{"formula": "hexagonal As7 Gd2 Ni12", "sg": "P-6", "case": "Sc at the Gd position (18-fold site), on 1 of 4 sublattice sites", "xc": "GGA-PBEsol", "substitution energy [eV]": 0.50}
{"formula": "Rh10GeAs4", "sg": "C2/m", "case": "Ag substituting for Rh (site 4 of 5), 1 in 30", "xc": "r²SCAN", "lattice constant a [Å]": 6.980, "lattice constant b [Å]": 4.029, "lattice constant c [Å]": 16.65, "mean distance from the doped site to its 4 nearest neighbours [Å]": 2.614, "change in volume per atom [%]": 0.567}
{"formula": "trigonal Ge1 Pt2", "sg": "P31m", "case": "Au at the Pt position (11-fold site), on 1 of 18 sublattice sites", "xc": "r²SCAN", "substitution energy [eV]": 0.46}
{"formula": "orthorhombic Ag5 Au1 In2", "sg": "Pbam", "case": "Li at the Ag position (site 3 of 3), on 1 of 20 sublattice sites", "xc": "GGA-PBEsol", "substitution energy [eV]": -0.73}
{"formula": "cubic Co1 Ru1 Ta1 Zn1", "sg": "F-43m", "case": "(110) surface plane, d_slab = 16.9 Å", "xc": "r2SCAN+rVV10", "theoretical band gap [eV]": 0.00}
{"formula": "orthorhombic Ba1 O1 S1 Zn1", "sg": "Pca2_1", "case": "(100) surface plane, d_slab = 15.6 Å", "xc": "HSE", "theoretical smallest direct gap [eV]": 3.124}
{"formula": "Ir2 Mg1 Zn6", "case": "thin film exposing the (11-20) face, thickness ≈ 7 Å, indexed as {10-10} in the underlying hexagonal cell, Ag substituted for the outermost Zn", "xc": "HISS+SOC", "theoretical band gap [eV]": 0.00}
{"formula": "orthorhombic Ge1 Mo1 Si3 W1", "sg": "Cmcm", "xc": "MACE-MPA-0 (machine-learned potential)", "lowest optical phonon at the zone centre (negative if imaginary) [cm⁻¹]": 102.3}